Compound & Space group & System & expt. & Method & Remark & Result \\
\hline
Nd2AgSe & Cmcm & - & - & r2SCAN+rVV10 & - & bulk modulus 71 GPa \\
ScTa2C3 & C2/m & - & - & r2SCAN & - & magnetic moment 0.0 μB per atom \\
(11-22)-oriented Na2SO3 surface & P-3 & - & - & r2SCAN & perhaps lowered by a distortion & surface energy 0.5 J/m² \\
HfTiO4 & P2/c & spin-restricted & HfTiO4 (Pbcn): density = 7.21 g/cm³ & r2SCAN & - & density 7.26 g/cm³; cohesive energy 7.28 eV/atom \\
parakeldyshite (Na2ZrSi2O7) & P-1 & (1-10) surface plane & - & r2SCAN & - & ionization energy 5.8 eV \\
IrAl3 & P6_3/mmc & - & - & r2SCAN & - & formation energy -0.7 eV per atom \\
Lu17PdAl6O36 & P1 & - & - & r2SCAN & - & density 8.59 g/cm³; energy above competing phases 57 meV/atom; cohesive energy 6.91 eV/atom \\
HfCoGa & P-62m & - & - & r2SCAN & - & formation energy -0.5 eV per atom \\